{"formula": "C5H10N7NaO2", "sg": "P-1", "case": "(011) surface, ending in 2 H over HO, from the bulk band edges", "xc": "r2SCAN+rVV10", "electron affinity [eV]": 1.4}
{"formula": "rutile SnO2", "sg": "P42/mnm", "case": "Nb on Sn's site", "xc": "r2SCAN with HSE06 band edges", "remark": "further charges may be stable", "unpaired electrons (charge +1)": 0.00, "unpaired electrons (charge 0)": 1}
{"formula": "ErCuSn(20-21) slab", "sg": "P63/mmc, no. 194", "case": "terminated by a half-occupied layer of Er, with Sn beneath", "xc": "r2SCAN meta-GGA", "surface energy [J/m2]": 1.4}
{"formula": "Ti5Ga4", "sg": "P63/mcm, no. 193", "case": "neutral gallium-site vacancy, 2b position, fractional coordinates (0, 0, 0), gallium-rich conditions", "xc": "r2SCAN meta-GGA", "unrelaxed formation energy [eV]": 1.28, "change of net moment [μB]": -1.9}